formula, system, theory, remark, result
"MoSi2(110) surface step SiH2Br(a) → SiH2(a) + Br(a) (tetragonal phase, Mo/Si-terminated)", -, harmonic transition-state theory on r2SCAN+rVV10//rev-vdW-DF2, the same calculation in rev-vdW-DF2 missed its lab check on barriers, "200 °C forward rate constant, log10(k/s⁻¹) 11.2; 300 °C forward rate constant, log10(k/s⁻¹) 11.5; 400 °C forward rate constant, log10(k/s⁻¹) 11.7; log10(k_rev/s⁻¹) at 300 °C, per site at unit coverages 6.0"
conversion of Ti(CH3C(CH2)CH3)Br3* to TiBr3* plus CH3C(CH2)CH3* on the Al3Ti(110) slab terminated by aluminum, -, harmonic transition-state theory on RPBE//rev-vdW-DF2, -, "200 °C forward rate constant, log10(k/s⁻¹) 9.2; 300 °C forward rate constant, log10(k/s⁻¹) 9.9; 400 °C forward rate constant, log10(k/s⁻¹) 10.4"
the reaction SiH2Cl2* → SiHCl2* + H* on Co/Si-terminated CoSi(100) precovered with 8.5 Cl per nm², 1.17 nm² cell, harmonic transition-state theory on RPBE//rev-vdW-DF2, "the surface itself rearranges; it may split as it lands; getting through the layer probably has a higher barrier; the reactant is unbound in this method, so this means little", "200 °C forward rate constant, log10(k/s⁻¹) -12.0; 300 °C forward rate constant, log10(k/s⁻¹) -7.9; 400 °C forward rate constant, log10(k/s⁻¹) -5.0"
CHOH(ads) → HCO(ads) + H(ads) on the Mo(111) surface, -, harmonic transition-state theory on r2SCAN+rVV10//rev-vdW-DF2, the same calculation in rev-vdW-DF2 missed its lab check on barriers, "200 °C forward rate constant, log10(k/s⁻¹) 10.4; 300 °C forward rate constant, log10(k/s⁻¹) 10.9; 400 °C forward rate constant, log10(k/s⁻¹) 11.3; log10(k_rev/s⁻¹) at 300 °C, per site at unit coverages 0.8"
elementary step *SiN(CH3)2 + *H → *HN(CH3)2 + *Si on the Si-terminated (011) surface of PtSi (b < a < c setting), -, harmonic transition-state theory on r2SCAN+rVV10//rev-vdW-DF2, "the same calculation in rev-vdW-DF2 missed its lab check on barriers; the saddle is only one stage's, and another may be higher; DFT didn't follow the whole path", "base-10 logarithm of the per-site forward rate constant in s⁻¹ at 200 °C and unit coverages -7.1; base-10 logarithm of the per-site forward rate constant in s⁻¹ at 300 °C and unit coverages -3.3; base-10 logarithm of the per-site forward rate constant in s⁻¹ at 400 °C and unit coverages -0.7; log10(k_rev/s⁻¹) at 300 °C, per site at unit coverages -0.3"
reaction Ti(C6H6)* → Ti(cyclo[CCHCHCHCHCH])* + H* on Al-terminated γ-TiAl(110), -, harmonic transition-state theory on rev-vdW-DF2, this method missed its lab check on barriers, "200 °C forward rate constant, log10(k/s⁻¹) -5.1; 300 °C forward rate constant, log10(k/s⁻¹) -2.0; 400 °C forward rate constant, log10(k/s⁻¹) 0.2; log10(k_rev/s⁻¹) at 300 °C, per site at unit coverages 1.0"
reaction cyclo[CCHCCHCH]* → CHCCHCHC* on N-terminated ε-TaN(10-11), -, harmonic transition-state theory on r2SCAN+rVV10//rev-vdW-DF2, the same calculation in rev-vdW-DF2 missed its lab check on barriers, "200 °C forward rate constant, log10(k/s⁻¹) 0.8; 300 °C forward rate constant, log10(k/s⁻¹) 3.0; 400 °C forward rate constant, log10(k/s⁻¹) 4.6; log10 of the reverse rate constant in s⁻¹ at 300 °C -0.5"
the reaction N(CH3)2* → CH3NCH2* + H* on Ir(111), -, harmonic transition-state theory on rev-vdW-DF2, this method missed its lab check on barriers, "200 °C forward rate constant, log10(k/s⁻¹) 9.7; 300 °C forward rate constant, log10(k/s⁻¹) 10.3; 400 °C forward rate constant, log10(k/s⁻¹) 10.7; log10(k_rev/s⁻¹) at 300 °C, per site at unit coverages 5.0"
COOH* → CO2* + H* on the Si-terminated tetragonal WSi2(112) surface, -, harmonic transition-state theory on r2SCAN+rVV10//rev-vdW-DF2, the same calculation in rev-vdW-DF2 missed its lab check on barriers, "200 °C forward rate constant, log10(k/s⁻¹) 12.2; 300 °C forward rate constant, log10(k/s⁻¹) 12.4; 400 °C forward rate constant, log10(k/s⁻¹) 12.5; log10(k_rev/s⁻¹) at 300 °C, per site at unit coverages 3.9"
dissociation of cyclo[CH(SiH2)CHCHCHCH]* into cyclo[CH(SiH)CHCHCHCH]* and H* on the Ru/Si-terminated (110) slab of CsCl-type RuSi, -, harmonic transition-state theory on RPBE//rev-vdW-DF2, -, "200 °C forward rate constant, log10(k/s⁻¹) 8.5; 300 °C forward rate constant, log10(k/s⁻¹) 9.4; 400 °C forward rate constant, log10(k/s⁻¹) 10.0; log10(k_rev/s⁻¹) at 300 °C, per site at unit coverages 10.3"
the reaction AlH(CH3)2* + TaF5* → AlH(CH3)2F* + TaF4* on Al-terminated Al3Ta(110), -, harmonic transition-state theory on r2SCAN+rVV10//rev-vdW-DF2, the same calculation in rev-vdW-DF2 missed its lab check on barriers, "base-10 logarithm of the per-site forward rate constant in s⁻¹ at 200 °C and unit coverages 5.2; base-10 logarithm of the per-site forward rate constant in s⁻¹ at 300 °C and unit coverages 6.7; base-10 logarithm of the per-site forward rate constant in s⁻¹ at 400 °C and unit coverages 7.7; log10(k_rev/s⁻¹) at 300 °C, per site at unit coverages 3.4"
RuH(PF3)4* → RuH(PF3)3* + PF3* on Al-terminated RuAl(100), -, harmonic transition-state theory on RPBE//rev-vdW-DF2, -, "200 °C forward rate constant, log10(k/s⁻¹) -0.5; 300 °C forward rate constant, log10(k/s⁻¹) 1.9; 400 °C forward rate constant, log10(k/s⁻¹) 3.5"